HSE06 gives CsSnBi [P3m1] a theoretical minimum direct energy gap of 0.28 eV.
HSE06 predicts that Ge₂N₃H [P6₃/m, #176] has a theoretical minimum direct energy gap of 3.40 eV.
PBE0 predicts that SrClF₃ [P6̄m2, #187] has a theoretical minimum direct energy gap of 5.88 eV, a theoretical E_gap with SO coupling of 5.79 eV, a mass per unit volume of 3.10 g/cm^3 and an energy above the convex hull of competing phases of 93 meV per atom.
r2SCAN gives francium hydride [Pm3̄m, #221] a theoretical minimum direct energy gap of 2.86 eV.
HSE06 gives Cs2CdSnSe4 [C2/c] a theoretical minimum direct energy gap of 1.97 eV.
HSE06 predicts that Mg₂BeTa₆O₁₁ (magnesium beryllium tantalum oxide) [P3m1, #156] has a theoretical minimum direct energy gap of 1.70 eV.
r2SCAN+U predicts that Cr₂SnO₄ (chromium tin oxide) [R3̄m, #166] has a theoretical minimum direct energy gap of 1.41 eV and a theoretical E_gap with SO coupling of 1.35 eV.
HSE06 predicts that NiAs-type beryllium selenide has a theoretical minimum direct energy gap of 3.30 eV and a theoretical E_gap with SO coupling of 1.04 eV. In the lab, BeSe (F-43m) shows a band gap of 4.2 eV. In the lab, BeSe (zincblende, F-43m) shows a smallest direct gap of 5.5 eV (direct gap at zone centre).